First-principles data

* monoclinic HfO2 (P21/c), vacancy of Hf, charge -3, spin 1/2, about C1 symmetry, nucleus: Hf with 7 O at 2.05 to 2.25 Å, 4.05 Å from the atom with the most spin: DD-PBE0 on HSE06 geometries (remark: this charge is never the stable one; the isotropic part lacks core polarization) ¹⁷⁷Hf Fermi contact hyperfine interaction 11.8 MHz, b(¹⁷⁷Hf) in A∥ = a + 2b 2.56 MHz
* amorphous In-Ga-Zn oxide (In:Ga:Zn = 1:3:2), Ga atom (bonded to 5 O; 3.57 Å from the defect) at interstitial H (charge -1; as H on metal; nearest metals Zn at 1.6 Å, Ga at 2.2 Å, Zn at 2.7 Å, Ga at 2.9 Å and In at 3.0 Å): LAK on r2SCAN geometries (remark: such values missed their lab check; a learned potential made the glass; usually not the lowest form at this charge) ⁷¹Ga C_Q 15.3 MHz